## clean Ru(0001), band of the C-H stretch of CH2 bonded to C and three Ru (the higher in wavenumber of 2 such; one mode per cell) at the reacting site after the step ZnEt* → Zn* + Et* (earlier: ZnEt2 dissociates at its bond to Et), cell covering 1.0 square nanometres
DFT-PBEsol results
remark: the product may have lower forms
d_avg of the bonds involved in the stretching mode: 1.181 Å

## interstitial O near the interface of GeO2 on Ge(001), 3.8 Å into the Ge from interface 1, bonded to 2 Ge at charge 0
DFT-HSE06 results
remark: one site in one model; shallow levels aren't counted
Fermi-level-independent charge state within the band gap of Ge: 0.00 e